Within r2SCAN ΔSCF on r2SCAN+rVV10 geometries, a surface Hf atom (bonded to 6 O, and to F of the adsorbate; 1.4 Å below the adsorbate-free surface's top heavy atom) beside intact adsorbed XeF2 on clean monoclinic HfO2(-111) surface (areal coverage of 0.76 per square nanometer) (remark: its lab check passed, but had no case like this; at best metastable, as a reacted form is lower; less sure for a transition metal in a compound) is found to have a core-level Hf 4f7/2 binding-energy shift (relative to the substrate's own line) of 0.18 eV, an initial-state part of the Hf 4f7/2 shift (relative to the substrate's own line) of 0.09 eV and a final-state (screening) part of the Hf 4f7/2 shift (relative to the substrate's own line) of 0.09 eV.